DFT results

According to DFT-r2SCAN, Ca8Zn3Ag (P422) has a density of states within about 0.4 eV of the Fermi level of 0.778 states/eV per atom. At the DFT-HSE06 level, Cr4Te5Se3 (R3) shows a density of states within about 0.4 eV of the Fermi level of 0.388 states/eV per atom, a spin polarisation near the Fermi level of 38.04 %, a largest spin moment on one atom of 3.399 μB and an energy of mixing from CrSe2 and CrTe2 in the Pa-3 structure of 32.44 meV/atom. According to DFT-PBEsol, Ni4PdCu3 (R-3m) has a density of states within about 0.4 eV of the Fermi level of 1.255 states/eV per atom, a spin polarisation near the Fermi level of -36.83 %, a shear modulus (Hill average) of 79.29 GPa, a Young's modulus (Hill average) of 210.2 GPa, an elastic constant C11 of 339.4 GPa and an elastic constant C12 of 146.9 GPa. According to BLYP, Zn3Co6Mo2Cr (Cmmm) (keeping the CrMo2Ir6Zn3 lattice) has a density of states within about 0.4 eV of the Fermi level of 1.159 states/eV per atom. According to DFT-PBEsol, Ni2Cu2PdSc (Imm2) has a density of states within about 0.4 eV of the Fermi level of 0.807 states/eV per atom, a shear modulus (Hill average) of 77.89 GPa, a Young's modulus (Hill average) of 202.9 GPa, a highest zone-centre vibration of the computed cell of 371.0 cm⁻¹, an energy of mixing from ScPdNi4 and ScPdCu4 in the F-43m structure of -9.641 meV/atom and a Poisson's ratio (Hill average) of 0.302. According to DFT-r2SCAN, NiLaO3 (R-3c) has a density of states within about 0.4 eV of the Fermi level of 0.116 states/eV per atom, a spin polarisation near the Fermi level of 92.80 % and a largest spin moment on one atom of 0.982 μB. At the DFT-r2SCAN level, WMo2TaN4 (Amm2) shows a density of states within about 0.4 eV of the Fermi level of 0.413 states/eV per atom, a highest zone-centre vibration of the computed cell of 626.5 cm⁻¹ and an energy of mixing from Mo3WN4 and Ta3WN4 in the P-6m2 structure of -8.100 meV/atom. According to LDA+SOC, NiSn4 (Fmmm) has a density of states within about 0.4 eV of the Fermi level of 0.462 states/eV per atom. At the DFT (LDA) level, Re2STe3 (P-3m1) shows a density of states within about 0.4 eV of the Fermi level of 0.862 states/eV per atom. At the r2SCAN+SOC level, AlIn2N2Sb (P3m1) (remark: doubtful) shows a density of states within about 0.4 eV of the Fermi level of 0.151 states/eV per atom. At the DFT-PBEsol level, Al8CoFeHf2 (I4/mmm) shows a density of states within about 0.4 eV of the Fermi level of 0.397 states/eV per atom, a spin polarisation near the Fermi level of 6.94 % and a largest spin moment on one atom of 0.825 μB. At the DFT (LDA) level, OsRuSe4 (P21/c) shows a density of states within about 0.4 eV of the Fermi level of 0.406 states/eV per atom. At the DFT-r2SCAN level, TiZr5N6 (P-3m1) shows a density of states within about 0.4 eV of the Fermi level of 0.348 states/eV per atom. According to DFT-r2SCAN, Rh10RuFe (C2/m) (remark: not the ground state) has a density of states within about 0.4 eV of the Fermi level of 1.138 states/eV per atom, a spin polarisation near the Fermi level of 10.24 %, a highest zone-centre vibration of the computed cell of 250.1 cm⁻¹, a largest spin moment on one atom of 3.431 μB and an energy of mixing from RuRh5 and FeRh5 in the Cmmm structure of -4.280 meV/atom. According to PBEsol+SOC, B2 ZnLu has a density of states within about 0.4 eV of the Fermi level of 0.768 states/eV per atom. At the DFT (LDA) level, PtTiSnSe6 (R3) (remark: doubtful: it relaxed to a cell whose proportions differ from the given one's by over 8%) shows a density of states within about 0.4 eV of the Fermi level of 0.427 states/eV per atom. At the DFT (LDA) level, Ca2IrGaN (P4/mmm) shows a density of states within about 0.4 eV of the Fermi level of 0.446 states/eV per atom. According to DFT-PBEsol, Ni4Sr2SiGe3 (Amm2) has a density of states within about 0.4 eV of the Fermi level of 0.641 states/eV per atom, a shear modulus (Hill average) of 42.81 GPa, a Young's modulus (Hill average) of 109.5 GPa, a highest zone-centre vibration of the computed cell of 349.8 cm⁻¹, an energy of mixing from SrNi2Si2 and SrNi2Ge2 in the I4/mmm structure of -1.727 meV/atom and a Poisson's ratio (Hill average) of 0.279. According to r2SCAN-L, Pb3TeSe8 (R-3m) has a density of states within about 0.4 eV of the Fermi level of 0.576 states/eV per atom. According to OFR2, CoSc6O12 (R-3) has a density of states within about 0.4 eV of the Fermi level of 0.447 states/eV per atom, a spin polarisation near the Fermi level of -63.74 % and a largest spin moment on one atom of 1.438 μB. At the DFT-r2SCAN level, CdMg3Au2Pd6 (I4mm) shows a density of states within about 0.4 eV of the Fermi level of 0.277 states/eV per atom. At the DFT-r2SCAN level, Ca2NiPd (Immm) shows a density of states within about 0.4 eV of the Fermi level of 0.433 states/eV per atom. According to DFT-HSE06, Zn3Ru2CuTi6 (Cmmm) has a density of states within about 0.4 eV of the Fermi level of 0.501 states/eV per atom, a shear modulus (Hill average) of 66.69 GPa, a Young's modulus (Hill average) of 174.8 GPa, a highest zone-centre vibration of the computed cell of 296.7 cm⁻¹, an energy of mixing from Ti2RuZn and Ti2CuZn in the P4/mmm structure of 25.02 meV/atom and a Poisson's ratio (Hill average) of 0.311. According to SG4, In2AgZnZr2 (P-6m2) has a density of states within about 0.4 eV of the Fermi level of 0.555 states/eV per atom. At the rev-vdW-DF2 level, Mo2WRu3Ni6 (C2/m) (-3.6% biaxial strain in the (001) plane, other dimensions held) shows a density of states within about 0.4 eV of the Fermi level of 0.810 states/eV per atom. At the DFT-r2SCAN level, NbMoW10 (P-1) shows a density of states within about 0.4 eV of the Fermi level of 0.410 states/eV per atom. According to DFT-r2SCAN, Hf4Si2AsPTe4 (I-42m) has a density of states within about 0.4 eV of the Fermi level of 0.219 states/eV per atom. At the MS-PBEl level, TaRbF3 (Pm-3m) (remark: doubtful: a missing or small moment may come from starting with too little spin, or none) shows a density of states within about 0.4 eV of the Fermi level of 0.974 states/eV per atom. According to DFT-PBEsol, Nb2FePb3O9 (P-3m1) (remark: doubtful) has a density of states within about 0.4 eV of the Fermi level of 0.196 states/eV per atom, a spin polarisation near the Fermi level of -88.59 % and a largest spin moment on one atom of 3.595 μB. According to DFT-HSE06, Cd5Sn3Se8 (R-3m) (+3% biaxial strain in the (0001) plane, other dimensions held) has a density of states within about 0.4 eV of the Fermi level of 0.130 states/eV per atom, an energy relative to the unstrained cell of 18.12 meV/atom and a mean in-plane stress, positive in tension of 3.697 GPa. According to DFT-HSE06, InAlAg2Sc2 (Pm) has a density of states within about 0.4 eV of the Fermi level of 0.520 states/eV per atom and an energy of mixing from ScAgIn and ScAgAl in the P-6m2 structure of 11.56 meV/atom. At the DFT-HSE06 level, Zn3Ca2SrBa6 (Cmm2) (+3% isotropic strain within the (001) plane) shows a density of states within about 0.4 eV of the Fermi level of 1.036 states/eV per atom and a mean in-plane stress, positive in tension of 0.742 GPa.